DFT results

Task: estimate the transition-state theory on r2SCAN+rVV10 result for the reaction BH2* → BH* + H* (decomposition of an adsorbed fragment; the group's H moves to a surface Si atom that is three or more bonds from its site, and its B atom bonds to a surface Si atom that is two bonds from its site) at the two atoms of one dimer (Si-BH2 and Si-H) on otherwise clean Si(001)-2×1 with its in-plane lattice constant strained by +1.5% (2.44 nm² slab cell) (remark: this method missed its lab check on barriers; a bare dimer is flat rather than buckled in some state; a spin crossing wasn't calculated; on this stretched face a flat dimer may be lower; other bonds change too; the surface rearranged as it relaxed).
Answer: log10(k/s⁻¹) at 400 °C 0.3, log10(k/s⁻¹) at 600 °C 3.4, log10(k/s⁻¹) at 800 °C 5.3 and log10(k/s⁻¹) at 1000 °C 6.6

Q: What does transition-state theory on ωB97M-V//r2SCAN+rVV10 with a CCSD(T) cluster correction give for the reaction O-AlEt2* + NH3 → O-AlEt(NH2)* + C2H6 (co-reactant's ligand exchange; following O-H* + AlEt3 → O-AlEt2* + C2H6; the grafted Al is bonded to one O and one OH of the surface) on α-cristobalite SiO2(101) with 4.9 single Si-OH groups per nm² (1.63 nm² slab cell) (remark: r2SCAN+rVV10 missed its lab check on barriers)?
A: The log10 of the rate constant in s⁻¹ from the adsorbed state at 400 °C is 5.9.